Relaxed structures from a DFT study of Be on C's site next to Be on C's site in C (Fd-3m)

They can include metastable forms and reference structures, such as a clean host or a free molecule. Learned potentials proposed many of the starting structures, and made any amorphous part.

A periodic cell (Be2C254, charge -2), relaxed in DD-r2SCAN (17.3% exact exchange):
256
Lattice="-7.0916 7.0916 7.0916 7.0916 -7.0916 7.0916 7.0916 7.0916 -7.0916" pbc="T T T"
C 7.087 7.072 -7.072
C 6.205 6.192 -6.192
C 7.087 5.314 -5.311
C 5.317 7.09 -5.315
C 6.204 4.428 -4.427
C 4.432 6.205 -4.43
C 7.97 6.21 -4.429
C 6.202 7.979 -4.431
C 4.432 9.749 -4.431
C 3.544 3.545 -3.546
C 7.09 3.545 -3.543
C 5.317 5.318 -3.543
C 8.85 5.331 -3.546
C 3.547 7.094 -3.543
C 7.086 7.095 -3.545
C 3.548 10.633 -3.545
C 6.204 2.659 -2.659
C 9.75 2.661 -2.657
C 4.43 4.431 -2.659
C 7.974 4.434 -2.658
C 2.663 6.21 -2.661
C 6.202 6.206 -2.658
C 4.432 7.979 -2.658
C 2.659 9.749 -2.658
C 3.544 1.772 -1.773
C 7.09 1.775 -1.773
C 5.317 3.544 -1.774
C 8.861 3.546 -1.772
C 3.543 5.319 -1.772
C 7.089 5.318 -1.773
C 1.772 7.09 -1.772
C 5.317 7.092 -1.771
C 3.545 8.864 -1.771
C 10.615 1.762 -1.742
C 6.204 0.891 -0.89
C 9.73 0.89 -0.866
C 0.889 2.633 -0.882
C 4.43 2.659 -0.887
C 7.974 2.66 -0.884
C 11.493 2.671 -0.865
C 2.653 4.428 -0.89
C 6.202 4.43 -0.888
C 9.742 4.435 -0.883
C 4.431 6.205 -0.885
C 7.975 6.206 -0.888
C 2.658 7.978 -0.885
C 2.66 11.522 -0.888
C 0.889 13.289 -0.883
C 3.547 0.002 -0.001
C 7.087 0.007 -0.004
C 10.633 -0.003 0.008
C 1.782 1.772 0.01
C 5.317 1.775 0
C 8.85 1.772 0.013
C 12.407 1.771 0
C 3.544 3.546 0.001
C 7.089 3.545 0
C 10.617 3.542 0.02
C 1.77 5.317 -0.001
C 5.32 5.314 -0.004
C 8.861 5.319 0.001
C -0.001 7.09 0.001
C 3.548 7.095 0.006
C 1.767 8.867 -0.004
C 1.772 12.407 0.001
C 2.658 -0.884 0.887
C 6.205 -0.874 0.874
C 9.749 -0.887 0.89
C 0.886 0.882 0.892
C 4.432 0.888 0.887
C 7.97 0.889 0.892
C 11.522 0.886 0.889
C 2.663 2.657 0.892
C 6.202 2.66 0.888
C 9.737 2.66 0.9
C 0.882 4.428 0.882
C 4.431 4.433 0.887
C 7.975 4.43 0.888
C -0.89 6.21 0.892
C 2.66 6.207 0.889
C 6.205 6.195 0.877
C 0.886 7.978 0.887
C 4.438 7.985 0.894
C -0.887 9.749 0.888
C 2.648 9.752 0.877
C 0.883 11.522 0.888
C 3.541 -1.766 1.77
C 7.087 -1.754 1.754
C 10.639 -1.774 1.775
C 1.77 0.002 1.776
C 5.317 0.003 1.771
C 8.862 0.002 1.775
C -0.002 1.772 1.773
C 3.547 1.775 1.776
C 7.086 1.773 1.777
C 10.634 1.772 1.777
C -1.775 3.545 1.773
C 1.772 3.546 1.772
C 5.317 3.547 1.774
C 8.859 3.543 1.78
C -0.001 5.319 1.772
C 3.548 5.324 1.777
C 7.095 5.314 1.773
C -1.772 7.094 1.776
C 1.777 7.095 1.777
C 5.344 7.088 1.77
C 0 8.864 1.774
C 3.541 8.891 1.77
C -1.774 10.633 1.777
C 1.767 10.642 1.773
C 2.639 -2.64 2.664
C 4.431 -0.885 2.659
C 7.978 -0.881 2.655
C 2.658 0.888 2.661
C 6.202 0.887 2.661
C 9.75 0.887 2.662
C 0.885 2.659 2.659
C 4.432 2.66 2.661
C 7.973 2.659 2.664
C -0.887 4.431 2.659
C 2.658 4.433 2.66
C 6.204 4.432 2.661
C 9.754 4.425 2.663
C -2.659 6.205 2.661
C 0.886 6.205 2.66
C 4.438 6.212 2.667
C -0.887 7.979 2.661
C 2.665 7.985 2.667
C -2.66 9.749 2.661
C 0.886 9.751 2.661
Be 5.186 8.732 3.415
C 3.524 -3.516 3.535
C 5.316 -1.773 3.545
C 8.873 -1.763 3.545
C 3.543 0.003 3.546
C 7.09 0 3.546
C -1.774 1.773 3.547
C 1.771 1.775 3.545
C 5.318 1.773 3.547
C 8.863 1.772 3.548
C -0.002 3.544 3.546
C 3.545 3.547 3.546
C 7.089 3.545 3.548
C -1.772 5.318 3.545
C 1.767 5.314 3.549
C 5.321 5.321 3.55
C 8.876 5.306 3.545
C -3.544 7.089 3.546
C 0 7.092 3.546
C -1.774 8.865 3.547
C 1.774 8.868 3.55
C 3.541 7.088 3.573
C 7.981 -2.655 4.407
C 4.401 -2.639 4.444
C 2.645 -0.874 4.434
C 6.201 -0.889 4.43
C 0.881 0.891 4.433
C 4.432 0.887 4.431
C 7.976 0.885 4.433
C -0.888 2.659 4.432
C 2.659 2.66 4.431
C 6.204 2.659 4.433
C -2.656 4.428 4.433
C 0.883 4.43 4.431
C 4.432 4.432 4.433
C 7.979 4.429 4.433
C -4.421 6.192 4.434
C -0.887 6.206 4.431
C 2.648 6.195 4.434
C 6.206 6.206 4.435
C -2.66 7.979 4.431
C 0.886 7.979 4.433
C 4.383 7.93 4.535
Be 6.335 -4.301 4.564
C 8.857 -3.553 5.312
C 3.525 -1.754 5.315
C 7.083 -1.78 5.312
C 1.767 0.007 5.316
C 5.317 0 5.318
C -0.002 1.775 5.318
C 3.548 1.773 5.315
C 7.089 1.772 5.318
C -1.772 3.545 5.318
C 1.771 3.545 5.318
C 5.319 3.545 5.318
C 8.863 3.544 5.319
C -3.54 5.314 5.316
C -0.002 5.318 5.318
C 3.544 5.314 5.324
C 7.091 5.317 5.32
C -5.301 7.072 5.315
C -1.774 7.095 5.315
C 1.767 7.091 5.324
C 5.306 7.071 5.349
C 5.215 -3.498 5.368
C 6.178 -2.656 6.21
C 4.427 -0.881 6.207
C 7.973 -0.892 6.202
C -0.887 0.887 6.206
C 2.663 0.889 6.199
C 6.204 0.885 6.205
C -2.66 2.66 6.206
C 0.887 2.66 6.203
C 4.436 2.659 6.202
C 7.974 2.657 6.203
C -0.887 4.434 6.203
C 2.66 4.43 6.204
C 6.205 4.429 6.208
C -2.657 6.21 6.199
C 0.883 6.206 6.204
C 4.435 6.186 6.225
C 6.215 7.948 6.226
C -4.428 7.973 6.206
C 7.083 -3.553 7.085
C 5.316 -1.763 7.102
C 0.003 -0.001 7.087
C 3.546 0.002 7.091
C -1.771 1.776 7.095
C 1.784 1.772 7.079
C 5.319 1.772 7.091
C -0.001 3.546 7.09
C 3.552 3.543 7.088
C 7.09 3.544 7.092
C -3.548 3.55 7.087
C -1.775 5.331 7.079
C 1.772 5.319 7.089
C 5.316 5.306 7.105
C 6.201 -4.435 7.976
C 4.427 -2.659 7.984
C 2.661 -0.887 7.978
C 0.905 0.89 7.959
C 4.433 0.887 7.979
C -0.886 2.661 7.979
C 2.671 2.66 7.966
C 0.889 4.436 7.971
C 4.434 4.425 7.983
C -2.657 4.452 7.959
C 0.029 1.762 8.844
C 1.791 3.542 8.846
C -1.785 3.576 8.844
C 3.546 -1.774 8.867
C 1.779 -0.003 8.862
C 3.548 1.772 8.863
C -0.785 0.838 9.703
C 0.906 2.671 9.722
C -2.709 2.762 9.703
C 2.663 4.433 9.747
C -0.876 4.453 9.722
C 0.905 -0.906 9.755
C 2.66 0.886 9.751
C 0.047 3.594 10.536
C 0.029 -0.021 10.627
C 1.771 1.771 10.636
C 0.906 0.856 11.536
C 2.656 2.656 11.521
C 0.047 1.67 12.459

A periodic cell (Be2C254, charge -1, net moment 1 μB), relaxed in r2SCAN:
256
Lattice="-7.1201 7.1201 7.1201 7.1201 -7.1201 7.1201 7.1201 7.1201 -7.1201" pbc="T T T"
C 7.119 5.341 -5.34
C 6.229 4.45 -4.451
C 4.45 6.231 -4.451
C 7.119 3.559 -3.559
C 5.339 5.339 -3.562
C 3.562 7.123 -3.561
C 4.448 4.446 -2.675
C 8.003 4.451 -2.665
C 2.674 6.233 -2.673
C 6.228 6.23 -2.672
C 4.45 8.011 -2.672
C 2.669 9.791 -2.67
C 9.77 2.681 -2.639
C 3.557 1.78 -1.781
C 7.117 1.779 -1.778
C 10.664 1.782 -1.768
C 1.782 3.563 -1.778
C 5.338 3.555 -1.784
C 8.88 3.558 -1.759
C 3.561 5.334 -1.788
C 7.116 5.339 -1.781
C 5.339 7.117 -1.784
C 3.559 8.899 -1.781
C 2.665 0.891 -0.891
C 6.228 0.891 -0.89
C 9.776 0.89 -0.874
C 0.895 2.672 -0.881
C 4.447 2.668 -0.891
C 7.997 2.671 -0.878
C 2.67 4.448 -0.891
C 6.226 4.442 -0.896
C 0.889 6.233 -0.889
C 4.448 6.215 -0.905
C 8.009 6.229 -0.893
C 2.668 8.004 -0.897
C 6.23 8.008 -0.893
C 3.558 0 -0.001
C 7.119 0.003 0
C 10.677 0.001 0.003
C 1.781 1.783 0.003
C 5.337 1.779 0
C 8.891 1.781 0.009
C -0.001 3.565 0.007
C 3.559 3.557 0
C 7.113 3.557 0.004
C 1.778 5.336 -0.001
C 5.34 5.325 -0.014
C 3.562 7.097 -0.023
C 7.122 7.115 -0.008
C 1.767 8.895 -0.013
C 5.34 8.896 -0.002
C 3.564 10.673 0
C 2.67 -0.892 0.892
C 6.234 -0.885 0.89
C 9.791 -0.889 0.892
C 13.349 -0.889 0.888
C 0.888 0.891 0.889
C 4.448 0.889 0.89
C 8.007 0.892 0.895
C 11.569 0.892 0.891
C -0.892 2.672 0.892
C 2.67 2.668 0.892
C 6.225 2.669 0.893
C 9.788 2.672 0.894
C 0.888 4.449 0.893
C 4.448 4.445 0.887
C 8.008 4.447 0.892
C -0.894 6.236 0.899
C 2.666 6.221 0.885
C 6.227 6.206 0.867
C 0.883 8.005 0.889
C 4.44 7.974 0.864
C -0.891 9.791 0.891
C 2.66 9.765 0.878
C 0.891 11.568 0.892
C 5.351 7.092 1.746
C 3.514 8.781 1.724
C 3.564 -1.779 1.787
C 7.139 -1.761 1.783
C 10.681 -1.78 1.78
C 1.778 0 1.78
C 5.34 0.001 1.781
C 8.904 0.007 1.782
C 12.459 0.001 1.779
C -0.002 1.78 1.78
C 3.559 1.78 1.781
C 7.117 1.781 1.783
C 10.68 1.782 1.781
C -1.783 3.56 1.782
C 1.779 3.558 1.781
C 5.337 3.558 1.78
C 8.899 3.56 1.782
C -0.008 5.336 1.784
C 3.558 5.335 1.777
C 7.119 5.334 1.775
C -1.782 7.125 1.785
C 1.76 7.099 1.782
C -0.001 8.9 1.781
C -1.781 10.68 1.781
C 1.78 10.674 1.786
Be 4.173 10.039 2.421
C 6.26 7.948 2.579
C 2.66 -2.658 2.695
C 6.26 -2.651 2.668
C 9.791 -2.669 2.67
C 0.883 -0.884 2.672
C 4.452 -0.89 2.674
C 8.021 -0.878 2.67
C -0.893 0.892 2.67
C 2.669 0.89 2.67
C 6.229 0.891 2.671
C 9.792 0.894 2.67
C -2.671 2.671 2.671
C 0.888 2.669 2.67
C 4.449 2.669 2.67
C 8.008 2.671 2.671
C -0.895 4.447 2.671
C 2.668 4.446 2.669
C 6.228 4.449 2.669
C -2.673 6.232 2.673
C 0.877 6.218 2.669
C 4.45 6.224 2.663
C 8.015 6.221 2.668
C -0.892 8.012 2.672
C 2.649 7.979 2.659
C 0.89 9.787 2.673
C 7.114 7.12 3.535
C 7.135 -3.534 3.572
C 1.767 -1.767 3.565
C 5.34 -1.777 3.565
C 8.909 -1.77 3.561
C -0.004 0.003 3.559
C 3.559 0.002 3.562
C 7.121 0.004 3.561
C -1.781 1.781 3.56
C 1.779 1.78 3.559
C 5.339 1.781 3.56
C 8.899 1.782 3.561
C -3.561 3.56 3.561
C -0.004 3.557 3.56
C 3.56 3.559 3.558
C 7.118 3.561 3.56
C -1.783 5.34 3.561
C 1.771 5.331 3.559
C 5.336 5.34 3.556
C 8.901 5.337 3.558
C -0.003 7.119 3.561
C 3.544 7.108 3.558
C -1.782 8.9 3.56
C 1.781 8.899 3.561
C 3.515 -3.504 3.679
C 9.787 -4.45 4.449
C 0.888 0.891 4.449
C 4.45 0.892 4.45
C 8.008 0.892 4.449
C -0.891 2.669 4.449
C 2.672 2.67 4.446
C 6.228 2.671 4.449
C 0.887 4.445 4.448
C 4.449 4.449 4.449
C 8.008 4.452 4.449
C -0.892 6.231 4.45
C 6.223 6.236 4.44
C -2.673 8.011 4.449
C -0.892 9.788 4.449
C 6.26 -4.358 4.512
C 8.025 -2.653 4.451
C 4.44 -2.643 4.487
C 2.668 -0.883 4.456
C 6.23 -0.886 4.452
C -2.672 4.45 4.451
C 2.656 6.214 4.45
C 0.888 8.01 4.45
C 4.361 7.957 4.503
C 7.114 -5.314 5.341
C 7.122 -1.772 5.345
C 1.779 0.003 5.34
C 5.339 0.005 5.343
C 8.899 0.001 5.337
C 0.001 1.78 5.337
C 3.562 1.781 5.338
C 7.116 1.782 5.337
C -1.781 3.56 5.339
C 1.784 3.558 5.334
C 5.339 3.561 5.339
C 8.898 3.56 5.34
C -3.562 5.341 5.34
C -0.001 5.34 5.338
C 3.557 5.337 5.34
C 7.115 5.346 5.336
C -1.783 7.122 5.338
C 1.776 7.119 5.341
C 5.324 7.127 5.333
C 5.351 -3.526 5.369
C 3.562 -1.757 5.364
C 6.223 -6.22 6.224
C 4.45 -4.443 6.236
C 2.666 -2.665 6.24
C 4.448 -0.875 6.245
C 2.674 0.893 6.227
C 6.228 0.892 6.231
C -2.668 2.666 6.23
C 0.9 2.67 6.219
C 4.45 2.671 6.23
C 8.003 2.668 6.224
C -4.45 4.448 6.232
C -0.886 4.45 6.226
C 2.671 4.448 6.229
C 6.229 4.452 6.229
C -2.671 6.234 6.227
C 0.888 6.23 6.231
C 4.446 6.224 6.237
C 6.227 -2.647 6.254
C 7.115 -7.116 7.115
C 5.337 -5.336 7.12
C 3.558 -3.557 7.125
C 1.778 -1.779 7.124
C 5.34 -1.765 7.136
C 3.561 0.008 7.127
C 7.116 0.002 7.122
C 1.789 1.78 7.11
C 5.339 1.782 7.121
C 0.018 3.557 7.101
C 3.56 3.56 7.12
C 7.119 3.561 7.119
C -5.341 5.34 7.121
C -1.776 5.349 7.111
C 1.783 5.341 7.119
C 5.338 5.339 7.122
C 4.448 -2.666 8.016
C 2.67 -0.888 8.013
C 0.905 0.889 7.994
C 4.448 0.895 8.015
C -0.861 2.673 7.992
C 2.671 2.671 8.009
C 4.45 4.449 8.011
C -2.651 4.454 8.007
C 0.896 4.452 8.008
C 3.559 -1.779 8.903
C 1.782 -0.001 8.897
C 0.014 1.769 8.875
C 3.559 1.782 8.902
C -1.661 3.603 8.858
C 1.78 3.56 8.9
C 2.67 -2.671 9.792
C 2.667 0.891 9.79
C 0.886 2.67 9.791
C 4.448 2.67 9.79
Be -1.753 1.825 10.637
C 3.557 0.001 10.681
C 1.774 1.782 10.678
C 3.559 3.559 10.678
C 2.665 -0.888 11.57
C 0.875 0.899 11.561
C 1.77 0.005 12.455
C 0.886 -0.887 13.347

A periodic cell (Be2C254, charge -2), relaxed in r2SCAN:
256
Lattice="-7.1201 7.1201 7.1201 7.1201 -7.1201 7.1201 7.1201 7.1201 -7.1201" pbc="T T T"
C 7.115 7.1 -7.1
C 6.23 6.217 -6.217
C 7.116 5.335 -5.333
C 5.338 7.118 -5.336
C 6.229 4.446 -4.445
C 4.45 6.23 -4.448
C 8.002 6.235 -4.446
C 6.227 8.011 -4.448
C 4.45 9.788 -4.448
C 3.559 3.559 -3.56
C 7.118 3.559 -3.558
C 5.338 5.339 -3.558
C 8.886 5.353 -3.561
C 3.561 7.123 -3.558
C 7.114 7.124 -3.559
C 3.563 10.676 -3.559
C 6.228 2.67 -2.67
C 9.789 2.671 -2.668
C 4.448 4.449 -2.669
C 8.006 4.452 -2.669
C 2.674 6.235 -2.672
C 6.227 6.231 -2.669
C 4.45 8.011 -2.669
C 2.67 9.788 -2.669
C 3.559 1.779 -1.78
C 7.118 1.782 -1.78
C 5.338 3.559 -1.781
C 8.897 3.56 -1.779
C 3.558 5.34 -1.779
C 7.117 5.34 -1.78
C 1.779 7.119 -1.779
C 5.339 7.121 -1.778
C 3.56 8.9 -1.778
C 10.659 1.768 -1.75
C 6.229 0.894 -0.893
C 9.77 0.894 -0.87
C 0.892 2.643 -0.886
C 4.448 2.67 -0.89
C 8.006 2.671 -0.887
C 11.539 2.682 -0.869
C 2.664 4.446 -0.893
C 6.227 4.447 -0.892
C 9.781 4.453 -0.886
C 4.449 6.23 -0.888
C 8.007 6.231 -0.892
C 2.669 8.01 -0.888
C 2.67 11.568 -0.892
C 0.892 13.342 -0.886
C 3.561 0.002 -0.001
C 7.116 0.007 -0.004
C 10.676 -0.003 0.008
C 1.789 1.779 0.01
C 5.338 1.782 0
C 8.886 1.779 0.013
C 12.457 1.778 0
C 3.558 3.56 0.001
C 7.117 3.559 0
C 10.659 3.556 0.02
C 1.777 5.338 -0.001
C 5.341 5.335 -0.004
C 8.896 5.34 0.001
C -0.001 7.119 0.001
C 3.563 7.124 0.006
C 1.774 8.902 -0.004
C 1.779 12.457 0.001
C 2.668 -0.887 0.89
C 6.23 -0.877 0.878
C 9.788 -0.891 0.893
C 0.89 0.885 0.896
C 4.45 0.891 0.891
C 8.002 0.893 0.895
C 11.569 0.889 0.893
C 2.674 2.667 0.895
C 6.227 2.671 0.891
C 9.776 2.671 0.903
C 0.885 4.446 0.886
C 8.007 4.448 0.892
C 4.449 4.451 0.89
C -0.894 6.235 0.895
C 2.671 6.232 0.892
C 6.23 6.22 0.881
C 0.89 8.01 0.89
C 4.456 8.017 0.897
C -0.89 9.788 0.891
C 2.659 9.791 0.881
C 0.887 11.568 0.892
C 3.556 -1.772 1.777
C 7.115 -1.761 1.761
C 10.681 -1.782 1.782
C 1.777 0.002 1.783
C 5.338 0.003 1.779
C 8.898 0.002 1.782
C -0.002 1.779 1.78
C 3.561 1.782 1.783
C 7.115 1.78 1.784
C 10.677 1.779 1.784
C -1.782 3.559 1.78
C 1.779 3.56 1.779
C 5.339 3.561 1.781
C 8.894 3.557 1.787
C -0.001 5.34 1.779
C 3.563 5.345 1.784
C 7.124 5.335 1.78
C -1.779 7.123 1.783
C 1.784 7.124 1.784
C 5.366 7.116 1.777
C 0 8.9 1.781
C 3.555 8.927 1.777
C -1.781 10.676 1.784
C 1.774 10.685 1.78
C 2.65 -2.651 2.675
C 4.448 -0.888 2.67
C 8.01 -0.885 2.666
C 2.669 0.891 2.671
C 6.227 0.891 2.672
C 9.789 0.891 2.672
C 0.888 2.67 2.669
C 4.45 2.671 2.672
C 8.005 2.67 2.675
C -0.891 4.449 2.669
C 9.794 4.443 2.674
C 2.669 4.451 2.671
C 6.229 4.45 2.672
C -2.67 6.23 2.671
C 0.89 6.23 2.671
C 4.456 6.237 2.678
C -0.891 8.011 2.672
C 2.676 8.017 2.678
C -2.67 9.788 2.672
C 0.889 9.79 2.672
Be 5.208 8.769 3.429
C 3.539 -3.531 3.549
C 5.337 -1.781 3.559
C 8.909 -1.77 3.559
C 3.557 0.003 3.56
C 7.118 0 3.56
C -1.781 1.78 3.561
C 1.778 1.782 3.56
C 5.339 1.78 3.561
C 8.898 1.779 3.562
C -0.002 3.559 3.56
C 3.56 3.561 3.56
C 7.118 3.559 3.562
C -1.779 5.339 3.56
C 1.774 5.335 3.563
C 5.342 5.342 3.564
C 8.912 5.327 3.559
C -3.558 7.118 3.56
C 0 7.121 3.56
C 3.555 7.116 3.587
C -1.781 8.9 3.561
C 1.781 8.903 3.564
C 8.013 -2.667 4.424
C 6.226 -0.893 4.448
C 4.45 0.891 4.449
C 2.67 2.671 4.449
C 0.886 4.447 4.449
C -0.89 6.231 4.449
C -2.67 8.011 4.449
C 4.419 -2.65 4.463
C 2.656 -0.877 4.452
C 0.885 0.894 4.451
C 8.008 0.889 4.451
C -0.891 2.67 4.45
C 6.229 2.669 4.45
C -2.667 4.446 4.451
C 8.011 4.447 4.451
C 4.45 4.45 4.451
C -4.438 6.217 4.452
C 2.659 6.22 4.452
C 6.23 6.23 4.452
C 0.889 8.011 4.451
Be 6.36 -4.319 4.582
C 4.401 7.962 4.553
C 8.892 -3.568 5.333
C 3.539 -1.761 5.337
C 7.112 -1.787 5.333
C 1.774 0.007 5.337
C 5.338 0 5.34
C -0.002 1.782 5.34
C 3.563 1.78 5.336
C 7.118 1.779 5.339
C -1.779 3.559 5.34
C 1.779 3.559 5.339
C 5.341 3.559 5.34
C 8.899 3.558 5.34
C -3.554 5.335 5.337
C -0.002 5.34 5.339
C 3.558 5.335 5.345
C 7.119 5.338 5.341
C -5.322 7.1 5.337
C -1.781 7.124 5.336
C 1.774 7.119 5.345
C 5.237 -3.512 5.389
C 5.327 7.1 5.37
C 6.202 -2.667 6.234
C 4.444 -0.885 6.231
C 8.005 -0.895 6.227
C -0.891 0.891 6.231
C 2.673 0.893 6.224
C 6.229 0.889 6.23
C -2.67 2.67 6.231
C 0.891 2.671 6.227
C 4.453 2.67 6.227
C 8.006 2.668 6.228
C 2.67 4.448 6.229
C 6.23 4.447 6.233
C -0.891 4.452 6.227
C -2.668 6.235 6.224
C 0.887 6.231 6.229
C -4.446 8.005 6.231
C 4.453 6.211 6.25
C 6.241 7.98 6.251
C 7.112 -3.568 7.114
C 5.338 -1.77 7.13
C 0.003 -0.001 7.115
C 3.561 0.002 7.119
C -1.778 1.783 7.123
C 1.791 1.779 7.108
C 5.341 1.779 7.12
C -3.562 3.565 7.115
C -0.001 3.56 7.119
C 3.566 3.557 7.116
C 7.118 3.558 7.12
C 1.779 5.34 7.118
C 5.338 5.327 7.133
C -1.783 5.353 7.108
C 6.226 -4.453 8.008
C 4.444 -2.669 8.016
C 2.672 -0.891 8.01
C 0.908 0.894 7.991
C 4.45 0.891 8.011
C -0.89 2.671 8.011
C 2.682 2.671 7.998
C 4.452 4.443 8.015
C -2.667 4.469 7.991
C 0.892 4.453 8.003
C 3.561 -1.782 8.903
C 1.786 -0.003 8.897
C 0.028 1.768 8.88
C 3.562 1.779 8.899
C -1.793 3.59 8.88
C 1.798 3.556 8.881
C -0.789 0.842 9.743
C -2.719 2.772 9.743
C 0.908 -0.909 9.795
C 2.671 0.889 9.79
C 0.909 2.682 9.761
C -0.879 4.47 9.761
C 2.674 4.451 9.786
C 0.047 3.608 10.579
C 0.028 -0.02 10.669
C 1.778 1.778 10.679
C 0.909 0.86 11.583
C 2.666 2.667 11.568
C 0.047 1.678 12.509
